* mercury zinc oxide HgZnO2 [R-3m], temperature: 300: Boltzmann equation in r2SCAN directionally averaged lattice thermal conductivity κ_L at 300 K from the r2SCAN phonon BTE 7.99 W m⁻¹ K⁻¹, r2SCAN BTE phonon thermal conductivity κ_ph in the direction of poorest heat conduction at 300 K 6.44 W m⁻¹ K⁻¹, highest-to-lowest directional ratio of lattice thermal conductivity κ_l at 300 K obtained by solving the BTE with r2SCAN force constants 1.72, mean phonon Γ/ω at 300 K (r2SCAN BTE) 3.90 %, off-diagonal share of the lattice thermal conductivity at 300 K from r2SCAN Boltzmann transport 2.61 %
* SrCuP [P63/mmc], temperature: 300: Boltzmann equation in r2SCAN (remark: without scattering by electrons) directionally averaged lattice thermal conductivity κ_L at 300 K from the r2SCAN phonon BTE 7.00 W m⁻¹ K⁻¹, r2SCAN BTE phonon thermal conductivity κ_ph in the direction of poorest heat conduction at 300 K 6.64 W m⁻¹ K⁻¹, highest-to-lowest directional ratio of lattice thermal conductivity κ_l at 300 K obtained by solving the BTE with r2SCAN force constants 1.08
* actinium iridium oxide Ac6IrO12 [R-3], temperature: 300: Boltzmann equation in r2SCAN (remark: without scattering by spins) directionally averaged lattice thermal conductivity κ_L at 300 K from the r2SCAN phonon BTE 3.39 W m⁻¹ K⁻¹, r2SCAN BTE phonon thermal conductivity κ_ph in the direction of poorest heat conduction at 300 K 3.21 W m⁻¹ K⁻¹, highest-to-lowest directional ratio of lattice thermal conductivity κ_l at 300 K obtained by solving the BTE with r2SCAN force constants 1.17
* Na-In-Sn compound NaInSn2 [P2_12_12_1], temperature: 300: Boltzmann equation in r2SCAN directionally averaged lattice thermal conductivity κ_L at 300 K from the r2SCAN phonon BTE 0.85 W m⁻¹ K⁻¹, r2SCAN BTE phonon thermal conductivity κ_ph in the direction of poorest heat conduction at 300 K 0.74 W m⁻¹ K⁻¹, highest-to-lowest directional ratio of lattice thermal conductivity κ_l at 300 K obtained by solving the BTE with r2SCAN force constants 1.42, mean phonon Γ/ω at 300 K (r2SCAN BTE) 4.18 %, off-diagonal share of the lattice thermal conductivity at 300 K from r2SCAN Boltzmann transport 15.58 %
* As3 Ge2 Sn1 [C2/m], temperature: 300: Boltzmann equation in r2SCAN+rVV10 directionally averaged lattice thermal conductivity κ_L at 300 K from the r2SCAN phonon BTE 10.75 W m⁻¹ K⁻¹, r2SCAN BTE phonon thermal conductivity κ_ph in the direction of poorest heat conduction at 300 K 2.16 W m⁻¹ K⁻¹, highest-to-lowest directional ratio of lattice thermal conductivity κ_l at 300 K obtained by solving the BTE with r2SCAN force constants 9.70, mean phonon Γ/ω at 300 K (r2SCAN BTE) 0.49 %, off-diagonal share of the lattice thermal conductivity at 300 K from r2SCAN Boltzmann transport 0.39 %
* BaLa5Te8 [I-4], temperature: 300: Boltzmann equation in r2SCAN+rVV10 (remark: without scattering by electrons; metallic, and in good metals electrons carry most of the heat; the lattice part leaves out scattering by electrons, so may be too high) directionally averaged lattice thermal conductivity κ_L at 300 K from the r2SCAN phonon BTE 1.00 W m⁻¹ K⁻¹, r2SCAN BTE phonon thermal conductivity κ_ph in the direction of poorest heat conduction at 300 K 0.98 W m⁻¹ K⁻¹, highest-to-lowest directional ratio of lattice thermal conductivity κ_l at 300 K obtained by solving the BTE with r2SCAN force constants 1.04